Si3N4(0001) (β phase, NH2: 6.0 nm⁻², NH: 6.0 nm⁻²), Si atom (in a molecule with no bond to the surface; bonded to 4 O) of intact adsorbed Si(OEt)4, coverage 0.67 per nm²
functional: PBEsol ΔSCF on r2SCAN+rVV10 geometries
remark: its lab check passed, but had no case like this
core-level Si 2p3/2 binding energy (from the vacuum level of the adsorbate-free surface, calibrated to one measured line): 106.72 eV
core-level Si 2p3/2 binding-energy shift (relative to the substrate's own line): 2.17 eV